Relaxed structures from a DFT study of NiSi2 (Fm-3m); fluorite-type structure, in shear on (001) along [110]

They can include metastable forms, forms that only their symmetry keeps from distorting, and reference structures, such as a clean host or a free molecule. Many lattices were held, and may come from another functional.

The crystal (NiSi2), relaxed in r2SCAN with its shear strain held at 1.4% and its other strains free:
{"group": "C2/m", "cell": {"a": 6.552, "b": 3.806, "c": 3.806, "beta": 124.71}, "sites": [["Ni", "2a", 0, 0, 0], ["Si", "4i", 0.25, 0.5, 0.2522]]}

The crystal (NiSi2), relaxed in r2SCAN with its shear strain held at 3.5% and its other strains free:
{"group": "C2/m", "cell": {"a": 6.499, "b": 3.8, "c": 3.803, "beta": 123.79}, "sites": [["Ni", "2a", 0, 0, 0], ["Si", "4i", 0.2499, 0, 0.7441]]}

The crystal (NiSi2), relaxed in r2SCAN with its shear strain held at 7% and its other strains free:
{"group": "C2/m", "cell": {"a": 6.432, "b": 3.782, "c": 3.797, "beta": 122.13}, "sites": [["Ni", "2a", 0, 0, 0], ["Si", "4i", 0.2495, 0, 0.7375]]}

The crystal (NiSi2), relaxed in r2SCAN with its shear strain held at 10.5% and its other strains free:
{"group": "C2/m", "cell": {"a": 6.371, "b": 3.76, "c": 3.798, "beta": 120.49}, "sites": [["Ni", "2a", 0, 0, 0], ["Si", "4i", 0.2486, 0, 0.7304]]}

The crystal (NiSi2), relaxed in r2SCAN with its shear strain held at 14% and its other strains free:
{"group": "C2/m", "cell": {"a": 6.301, "b": 3.746, "c": 3.814, "beta": 119.06}, "sites": [["Ni", "2a", 0, 0, 0], ["Si", "4i", 0.2472, 0, 0.7223]]}

The crystal (NiSi2), relaxed in r2SCAN with its shear strain held at 17.5% and its other strains free:
{"group": "C2/m", "cell": {"a": 6.241, "b": 3.737, "c": 3.829, "beta": 117.55}, "sites": [["Ni", "2a", 0, 0, 0], ["Si", "4i", 0.2457, 0, 0.7147]]}

The crystal (NiSi2), relaxed in r2SCAN with its shear strain held at 21% and its other strains free:
{"group": "C2/m", "cell": {"a": 6.174, "b": 3.738, "c": 3.845, "beta": 116.08}, "sites": [["Ni", "2a", 0, 0, 0], ["Si", "4i", 0.2455, 0, 0.7083]]}

The crystal (NiSi2), relaxed in r2SCAN with its shear strain held at 24.5% and its other strains free:
{"group": "C2/m", "cell": {"a": 6.11, "b": 3.74, "c": 3.864, "beta": 114.62}, "sites": [["Ni", "2a", 0, 0, 0], ["Si", "4i", 0.2454, 0, 0.7018]]}

The crystal (NiSi2), relaxed in r2SCAN with its shear strain held at 28% and its other strains free:
{"group": "C2/m", "cell": {"a": 6.054, "b": 3.74, "c": 3.886, "beta": 113.13}, "sites": [["Ni", "2a", 0, 0, 0], ["Si", "4i", 0.2454, 0, 0.6965]]}

The crystal (NiSi2), relaxed in r2SCAN with its shear strain held at 31.5% and its other strains free:
{"group": "C2/m", "cell": {"a": 5.98, "b": 3.748, "c": 3.929, "beta": 111.93}, "sites": [["Ni", "2a", 0, 0, 0], ["Si", "4i", 0.2421, 0, 0.6859]]}

The crystal (NiSi2), relaxed in r2SCAN with its shear strain held at 35% and its other strains free:
{"group": "C2/m", "cell": {"a": 5.931, "b": 3.749, "c": 3.96, "beta": 110.48}, "sites": [["Ni", "2a", 0, 0, 0], ["Si", "4i", 0.2416, 0, 0.6805]]}

The crystal (NiSi2), relaxed in r2SCAN with its shear strain held at 38.5% and its other strains free:
{"group": "C2/m", "cell": {"a": 5.888, "b": 3.749, "c": 3.993, "beta": 109.03}, "sites": [["Ni", "2a", 0, 0, 0], ["Si", "4i", 0.2412, 0, 0.6759]]}

The crystal (NiSi2), relaxed in r2SCAN with its shear strain held at 42% and its other strains free:
{"group": "C2/m", "cell": {"a": 6.705, "b": 3.561, "c": 3.666, "beta": 102.1}, "sites": [["Ni", "2a", 0, 0, 0], ["Si", "4i", 0.2104, 0.5, 0.2294]]}

The crystal (NiSi2), relaxed in r2SCAN with its shear strain held at 40.25% and its other strains free:
{"group": "C2/m", "cell": {"a": 5.872, "b": 3.744, "c": 4.013, "beta": 108.32}, "sites": [["Ni", "2a", 0, 0, 0], ["Si", "4i", 0.2413, 0, 0.6741]]}

The crystal (NiSi2), relaxed in r2SCAN with its shear strain held at 41.13% and its other strains free:
{"group": "C2/m", "cell": {"a": 6.667, "b": 3.575, "c": 3.674, "beta": 102.65}, "sites": [["Ni", "2a", 0, 0, 0], ["Si", "4i", 0.2106, 0.5, 0.2302]]}

The crystal (NiSi2), relaxed in r2SCAN with its shear strain held at 40.25% and its other strains free:
{"group": "C2/m", "cell": {"a": 6.604, "b": 3.596, "c": 3.69, "beta": 103.33}, "sites": [["Ni", "2a", 0, 0, 0], ["Si", "4i", 0.2109, 0.5, 0.2318]]}

The crystal (NiSi2), relaxed in r2SCAN with its shear strain held at 39.38% and its other strains free:
{"group": "C2/m", "cell": {"a": 5.884, "b": 3.742, "c": 3.997, "beta": 108.6}, "sites": [["Ni", "2a", 0, 0, 0], ["Si", "4i", 0.2437, 0, 0.6779]]}

The crystal (NiSi2), relaxed in PBEsol with its shear strain held at 1.4% and its other strains free:
{"group": "C2/m", "cell": {"a": 6.563, "b": 3.813, "c": 3.813, "beta": 124.71}, "sites": [["Ni", "2a", 0, 0, 0], ["Si", "4i", 0.25, 0.5, 0.2524]]}

The crystal (NiSi2), relaxed in PBEsol with its shear strain held at 3.5% and its other strains free:
{"group": "C2/m", "cell": {"a": 6.511, "b": 3.807, "c": 3.809, "beta": 123.79}, "sites": [["Ni", "2a", 0, 0, 0], ["Si", "4i", 0.25, 0, 0.7439]]}

The crystal (NiSi2), relaxed in PBEsol with its shear strain held at 7% and its other strains free:
{"group": "C2/m", "cell": {"a": 6.441, "b": 3.786, "c": 3.804, "beta": 122.14}, "sites": [["Ni", "2a", 0, 0, 0], ["Si", "4i", 0.2496, 0, 0.7376]]}

The crystal (NiSi2), relaxed in PBEsol with its shear strain held at 10.5% and its other strains free:
{"group": "C2/m", "cell": {"a": 6.374, "b": 3.767, "c": 3.804, "beta": 120.53}, "sites": [["Ni", "2a", 0, 0, 0], ["Si", "4i", 0.2491, 0, 0.7309]]}

The crystal (NiSi2), relaxed in PBEsol with its shear strain held at 14% and its other strains free:
{"group": "C2/m", "cell": {"a": 6.305, "b": 3.749, "c": 3.82, "beta": 119.09}, "sites": [["Ni", "2a", 0, 0, 0], ["Si", "4i", 0.2478, 0, 0.7232]]}

The crystal (NiSi2), relaxed in PBEsol with its shear strain held at 17.5% and its other strains free:
{"group": "C2/m", "cell": {"a": 6.233, "b": 3.744, "c": 3.831, "beta": 117.6}, "sites": [["Ni", "2a", 0, 0, 0], ["Si", "4i", 0.2475, 0, 0.7169]]}

The crystal (NiSi2), relaxed in PBEsol with its shear strain held at 21% and its other strains free:
{"group": "C2/m", "cell": {"a": 6.162, "b": 3.745, "c": 3.841, "beta": 116.07}, "sites": [["Ni", "2a", 0, 0, 0], ["Si", "4i", 0.2488, 0, 0.7123]]}

The crystal (NiSi2), relaxed in PBEsol with its shear strain held at 24.5% and its other strains free:
{"group": "C2/m", "cell": {"a": 6.094, "b": 3.748, "c": 3.851, "beta": 114.53}, "sites": [["Ni", "2a", 0, 0, 0], ["Si", "4i", 0.2487, 0.5, 0.2903]]}

The crystal (NiSi2), relaxed in PBEsol with its shear strain held at 28% and its other strains free:
{"group": "C2/m", "cell": {"a": 6.041, "b": 3.75, "c": 3.858, "beta": 112.88}, "sites": [["Ni", "2a", 0, 0, 0], ["Si", "4i", 0.2448, 0.5, 0.2909]]}

The crystal (NiSi2), relaxed in PBEsol with its shear strain held at 35% and its other strains free:
{"group": "C2/m", "cell": {"a": 6.241, "b": 3.69, "c": 3.759, "beta": 107.45}, "sites": [["Ni", "2a", 0, 0, 0], ["Si", "4i", 0.2193, 0.5, 0.2585]]}

The crystal (NiSi2), relaxed in PBEsol with its shear strain held at 33.25% and its other strains free:
{"group": "C2/m", "cell": {"a": 6.059, "b": 3.733, "c": 3.829, "beta": 109.63}, "sites": [["Ni", "2a", 0, 0, 0], ["Si", "4i", 0.2298, 0.5, 0.2777]]}

The crystal (NiSi2), relaxed in PBEsol with its shear strain held at 31.5% and its other strains free:
{"group": "C2/m", "cell": {"a": 6.027, "b": 3.744, "c": 3.848, "beta": 110.9}, "sites": [["Ni", "2a", 0, 0, 0], ["Si", "4i", 0.2367, 0.5, 0.2851]]}

The crystal (NiSi2), relaxed in RPBE with its shear strain held at 1.4% and its other strains free:
{"group": "C2/m", "cell": {"a": 6.663, "b": 3.87, "c": 3.871, "beta": 124.72}, "sites": [["Ni", "2a", 0, 0, 0], ["Si", "4i", 0.25, 0, 0.7474]]}

The crystal (NiSi2), relaxed in RPBE with its shear strain held at 3.5% and its other strains free:
{"group": "C2/m", "cell": {"a": 6.61, "b": 3.863, "c": 3.868, "beta": 123.79}, "sites": [["Ni", "2a", 0, 0, 0], ["Si", "4i", 0.2498, 0, 0.7436]]}

The crystal (NiSi2), relaxed in RPBE with its shear strain held at 7% and its other strains free:
{"group": "C2/m", "cell": {"a": 6.539, "b": 3.842, "c": 3.863, "beta": 122.15}, "sites": [["Ni", "2a", 0, 0, 0], ["Si", "4i", 0.2493, 0, 0.7369]]}

The crystal (NiSi2), relaxed in RPBE with its shear strain held at 10.5% and its other strains free:
{"group": "C2/m", "cell": {"a": 6.473, "b": 3.819, "c": 3.868, "beta": 120.58}, "sites": [["Ni", "2a", 0, 0, 0], ["Si", "4i", 0.248, 0, 0.7287]]}

The crystal (NiSi2), relaxed in RPBE with its shear strain held at 14% and its other strains free:
{"group": "C2/m", "cell": {"a": 6.408, "b": 3.797, "c": 3.888, "beta": 119.15}, "sites": [["Ni", "2a", 0, 0, 0], ["Si", "4i", 0.2456, 0, 0.719]]}

The crystal (NiSi2), relaxed in RPBE with its shear strain held at 17.5% and its other strains free:
{"group": "C2/m", "cell": {"a": 6.337, "b": 3.792, "c": 3.9, "beta": 117.66}, "sites": [["Ni", "2a", 0, 0, 0], ["Si", "4i", 0.2446, 0, 0.7114]]}

The crystal (NiSi2), relaxed in RPBE with its shear strain held at 21% and its other strains free:
{"group": "C2/m", "cell": {"a": 6.27, "b": 3.79, "c": 3.914, "beta": 116.16}, "sites": [["Ni", "2a", 0, 0, 0], ["Si", "4i", 0.2442, 0, 0.7045]]}

The crystal (NiSi2), relaxed in RPBE with its shear strain held at 24.5% and its other strains free:
{"group": "C2/m", "cell": {"a": 6.195, "b": 3.794, "c": 3.936, "beta": 114.77}, "sites": [["Ni", "2a", 0, 0, 0], ["Si", "4i", 0.2439, 0, 0.698]]}

The crystal (NiSi2), relaxed in RPBE with its shear strain held at 28% and its other strains free:
{"group": "C2/m", "cell": {"a": 6.121, "b": 3.798, "c": 3.966, "beta": 113.42}, "sites": [["Ni", "2a", 0, 0, 0], ["Si", "4i", 0.2428, 0, 0.6905]]}

The crystal (NiSi2), relaxed in RPBE with its shear strain held at 31.5% and its other strains free:
{"group": "C2/m", "cell": {"a": 6.06, "b": 3.8, "c": 3.995, "beta": 112.0}, "sites": [["Ni", "2a", 0, 0, 0], ["Si", "4i", 0.2425, 0, 0.6849]]}

The crystal (NiSi2), relaxed in RPBE with its shear strain held at 35% and its other strains free:
{"group": "C2/m", "cell": {"a": 6.011, "b": 3.796, "c": 4.021, "beta": 110.5}, "sites": [["Ni", "2a", 0, 0, 0], ["Si", "4i", 0.2436, 0, 0.6819]]}

The crystal (NiSi2), relaxed in RPBE with its shear strain held at 38.5% and its other strains free:
{"group": "C2/m", "cell": {"a": 6.657, "b": 3.662, "c": 3.724, "beta": 104.05}, "sites": [["Ni", "2a", 0, 0, 0], ["Si", "4i", 0.2129, 0.5, 0.2401]]}

The crystal (NiSi2), relaxed in RPBE with its shear strain held at 36.75% and its other strains free:
{"group": "C2/m", "cell": {"a": 5.992, "b": 3.795, "c": 4.033, "beta": 109.71}, "sites": [["Ni", "2a", 0, 0, 0], ["Si", "4i", 0.2449, 0, 0.6812]]}

The crystal (NiSi2), relaxed in RPBE with its shear strain held at 37.62% and its other strains free:
{"group": "C2/m", "cell": {"a": 6.621, "b": 3.673, "c": 3.735, "beta": 104.66}, "sites": [["Ni", "2a", 0, 0, 0], ["Si", "4i", 0.214, 0.5, 0.2424]]}

The crystal (NiSi2), relaxed in RPBE with its shear strain held at 36.75% and its other strains free:
{"group": "C2/m", "cell": {"a": 6.576, "b": 3.684, "c": 3.752, "beta": 105.35}, "sites": [["Ni", "2a", 0, 0, 0], ["Si", "4i", 0.2153, 0.5, 0.2444]]}

The crystal (NiSi2), relaxed in RPBE with its shear strain held at 35.88% and its other strains free:
{"group": "C2/m", "cell": {"a": 6.0, "b": 3.796, "c": 4.023, "beta": 110.07}, "sites": [["Ni", "2a", 0, 0, 0], ["Si", "4i", 0.2454, 0, 0.6827]]}
